DFT results

According to r2SCAN+rVV10, the band of the O-H stretch of hydrogen-bonded OH bonded to Ga (one mode per cell) at the reacting site after the step O-H* + O-AlMe2* → (O)2AlMe* + CH4 (earlier: AlMe3 monomer binds at O-H and loses Me as CH4) on a-InGaZnO4 terminated by OH at an areal density of 6.9 nm⁻² (1.2 nm² supercell) (remark: such values missed their lab check in r2SCAN+rVV10; one small patch, and a learned potential made the glass; noisy force constants; the product may have lower forms) has an ω_harm of 3669 cm-1 and a vibrational wavenumber in the harmonic approximation with hydrogen exchanged for deuterium of 2672 cm-1.
At the DFT (PBEsol) level, the band of the antisymmetric N-H stretch of NH2 bonded to Si (the lower in wavenumber of 2 such; one mode per cell) at the reacting site before the step N-H* + SiMe3(NMe2) → N-SiMe3* + HNMe2 on amorphous Si3N4 with 4.3 NH2 and 4.3 NH per nm² (1.2 nm² cell) (remark: such values missed their lab check in r2SCAN+rVV10; one small patch, and a learned potential made the glass) shows an ω_harm of 3478 cm-1.
At the RPBE level, the Mg–C complex (MgB–CB) in hexagonal BN (at the measured lattice, charge 0, C1 symmetry, local vibrational mode: the only one, mainly a stretch of N-C) (remark: may lie within the host's longitudinal optical band) shows a harmonic vibrational wavenumber of 1583 cm-1.
At the r2SCAN+rVV10 level, the band of the bend of CH bonded to two C, Pt and Ru (the 6th highest in wavenumber of 8 such; one mode per cell) at the reacting site after the step Pt(MeCp)Me3 → C9H15Pt* + H* (Pt(MeCp)Me3 dissociates at a C-H bond of the ring's methyl) on Ru(0001) (clean) (1.0 nm² supercell) (remark: such values missed their lab check in r2SCAN+rVV10; the product may have lower forms) shows an ω_harm of 864 cm-1.
According to PBEsol at r2SCAN's lattice, the N–S complex (N_i–S_C) in 4H-SiC (P6_3mc) (4H polytype, charge +1, C1 symmetry, local vibrational mode: the highest of 2 found about its light atoms, an asymmetric C-N-Si stretch) has a harmonic vibrational wavenumber of 1298 cm-1.
At the r2SCAN+rVV10 level, the band of the O-H stretch of OH bonded to Si (one mode per cell) at the reacting site before the step O-MoOCl3* + NH3 → O-MoOCl2(NH2)* + HCl (earlier: MoOCl4 binds at O-H and loses Cl as HCl) on low-cristobalite SiO2(101) (single-silanol coverage: 4.9 nm⁻²) (1.6 nm² supercell) (remark: such values missed their lab check in r2SCAN+rVV10) shows an ω_harm of 3810 cm-1, a Morse estimate of the anharmonic vibrational wave number of 3624 cm-1 and a vibrational wavenumber in the harmonic approximation with hydrogen exchanged for deuterium of 2775 cm-1.
According to r2SCAN+rVV10, the band of the skeletal bend at Si bonded to three C and three Mo (mixed with the Mo-C stretch of CH3 bonded to Mo and Si; symmetric Mo-Si stretch of Si bonded to three C and three Mo; one mode per cell) at the reacting site after the step SiMe3(NMe2) → SiMe3* + NMe2* on Mo(110) (clean) (1.1 nm² supercell) (remark: such values missed their lab check in r2SCAN+rVV10; the product may have lower forms) has an ω_harm of 334 cm-1 and a vibrational wavenumber in the harmonic approximation with hydrogen exchanged for deuterium of 294 cm-1.
According to DFT (r2SCAN), the F–Si complex (F_i–Si_Zr) in monoclinic ZrO2 (P2_1/c) (charge -1, C1 symmetry, local vibrational mode: the highest of 4, shared by the defect's Si and F) (remark: its lab check passed, but had no case like this) has a harmonic vibrational wavenumber of 1066 cm-1, a wavenumber ν̃ in the harmonic approximation (Si-30 replacing Si-28 on the defect's Si site) of 1050 cm-1 and an ω_harm (¹⁶O→¹⁸O, one O at 1.60 Å from defect Si) of 1058 cm-1.
At the r2SCAN+rVV10 level, the band of the symmetric N-C stretch of CH3 bonded to N (mixed with the Si-O stretch of O bonded to two Hf and Si; the higher in wavenumber of 2 such; one mode per cell) at the reacting site after the step SiMe2(NMe2)2 → SiMe2(NMe2)* + NMe2* on clean monoclinic HfO2(-111) surface (1.3 nm² supercell) (remark: such values missed their lab check in r2SCAN+rVV10; the product may have lower forms) shows an ω_harm of 982 cm-1.
At the rev-vdW-DF2 level, the band of the bend of OH bonded to Si (4 modes per cell) at the reacting site after the step O-H* + MoO2Cl2 → O-MoO2Cl* + HCl on (111) face of silicon with one OH grafted onto each outermost silicon atom (1.2 nm² supercell) (remark: an idealized termination; the product may have lower forms) shows a harmonic vibrational frequency (intensity-weighted average) of 920 cm-1.
At the RPBE at r2SCAN's lattice level, the N–N complex (N_i–N_i) in AlN (charge 0, C1 symmetry, local vibrational mode: the highest of 3, mainly a stretch of N-N) shows a harmonic vibrational wavenumber of 1466 cm-1.
At the DFT (r2SCAN) level, Na on Sn's site next to interstitial H in alpha-SnO (P4/nmm) (charge 0, C1 symmetry, local vibrational mode: the 2nd highest of 3, a bend or wag of H across its bond to O) shows a harmonic vibrational wavenumber of 922 cm-1, an ω_harm (defect H → D) of 668 cm-1 and an ω_harm (¹⁶O→¹⁸O, one O at 0.98 Å from defect H) of 920 cm-1.
At the DFT (PBEsol) level, the band of the wag of BH2 bonded to two Ge (one mode per cell) at the reacting site after the step B2H6(g) → BH3* + BH3(g) (at the two atoms of one dimer (bare Ge and bare Ge)) on otherwise H-covered Ge(001)-2×1 (2.6 nm² cell) (remark: the product may have lower forms) shows an ω_harm of 701 cm-1.
At the DFT (PBEsol) level, the band of the Mo-O stretch of O bonded to Mo (one mode per cell) at the reacting site after the step O-H* + MoO2Cl2 → O-MoO2Cl* + HCl on hydroxylated (0001) face of La2O3 in the hexagonal phase with an areal density of 10.0 OH per nm² (1.2 nm² supercell) (remark: such values missed their lab check in r2SCAN+rVV10; one of several forms of this termination; the product may have lower forms) shows an ω_harm of 967 cm-1.
At the DFT (r2SCAN) level, the O–Be complex (OP–BeIn) in InP (charge +2, Cs symmetry, further mode above the host's phonon bands: the 4th highest of 4, largest on a P with 4 In as neighbours) shows a harmonic vibrational wavenumber of 353 cm-1.
At the DFT (r2SCAN) level, the C–Mg complex (C_i–Mg_C) in C (Fd-3m) (charge -2, C1 but nearly Cs symmetry, local vibrational mode: the highest of 2 found about its light atoms, mostly of atoms other than the defect's C) (remark: the defect has a further local mode, which wasn't calculated) shows a harmonic vibrational wavenumber of 1633 cm-1 and a harmonic mode frequency, ¹²C/¹³C substitution at one C atom near the defect of 1598 cm-1.
At the r2SCAN+rVV10 level, the band of the symmetric N-H stretch of NH2 bonded to two Ir (2 modes per cell) at the reacting site after the step N2H4 → NH2* + NH2* (N2H4 dissociates at its N-N bond) on Ir(111) (clean) (1.0 nm² supercell) (remark: such values missed their lab check in r2SCAN+rVV10; the product may have lower forms) shows a harmonic vibrational frequency (intensity-weighted average) of 3405 cm-1, a Morse estimate of the anharmonic vibrational wave number of 3236 cm-1 and a vibrational wavenumber in the harmonic approximation with hydrogen exchanged for deuterium of 2458 cm-1.
According to DFT (PBEsol), the band of the bend of OH bonded to two Al (the highest in wavenumber of 3 such; one mode per cell) at the reacting site after the step O-H* + O-Hf(OH)3* → (O)2Hf(OH)2* + H2O (earlier: HfCl4 binds at O-H and loses Cl as HCl, then H2O replaces the grafted group's Cl with OH, releasing HCl (three times)) on surface-hydroxylated α-Al2O3(0001) with bridge-bonded OH at an areal density of 15.3 nm⁻² (1.4 nm² supercell) (remark: such values missed their lab check in r2SCAN+rVV10; the product may have lower forms) has an ω_harm of 1005 cm-1.
According to PBEsol at r2SCAN's lattice, the N–N complex (NO–NO) in MgO (charge +2, D2h symmetry, local vibrational mode: the highest of 2, mainly a stretch of N-N) (remark: its lab check passed, but had no case like this) has a harmonic vibrational wavenumber of 1300 cm-1.
At the r2SCAN+rVV10 level, the band of the symmetric N-C stretch of CH3 bonded to N (one mode per cell) at the reacting site after the step SiMe3(NMe2) → SiMe3* + NMe2* on W(110) (clean) (1.1 nm² supercell) (remark: such values missed their lab check in r2SCAN+rVV10; the product may have lower forms) shows an ω_harm of 916 cm-1 and a vibrational wavenumber in the harmonic approximation with hydrogen exchanged for deuterium of 789 cm-1.
According to rev-vdW-DF2, the band of the rock of CH3 bonded to N (the 3rd highest in wavenumber of 4 such; 2 modes per cell) at the reacting site after the step SiMe3(NMe2) → SiMe3* + NMe2* on Al(111) (clean) (1.1 nm² supercell) (remark: such values missed their lab check in r2SCAN+rVV10; the product may have lower forms) has a harmonic vibrational frequency (intensity-weighted average) of 1050 cm-1.
According to HSE06 at r2SCAN's lattice, the Si–Be complex (SiGa–BeGa) in GaAs (charge 0, Cs symmetry, local vibrational mode: the highest of 6) has a harmonic frequency calculated in the 64-atom host supercell with one k-point of 490 cm-1.